Computed values

chalcopyrite zinc germanium dinitride, temperature: 300 by Boltzmann equation in PET-MAD, on a structure that the potential relaxed and DFT didn't => fractional contribution of the wave-like channel to κph at room temperature from the BTE using a machine-learning potential (MLP) 0.56 %, τ_4ph⁻¹/τ_tot⁻¹ for heat-carrying phonons at room temperature (machine-learned potential, Boltzmann equation) 3.3 %, phonon mean free path at 50% cumulative lattice thermal conductivity at room temperature (BTE, machine-learning potential) 298.5 nm, 300 K lattice thermal conductivity (LTC) along a from the Peierls–Boltzmann equation using a machine-learned potential 62.44 W/(m·K), lattice thermal conductivity along the b axis at room temperature from the Boltzmann transport equation with a machine-learning potential 62.44 W/(m·K), phonon thermal conductivity along the c axis at room temperature from the BTE with an ML potential 67.41 W/(m·K)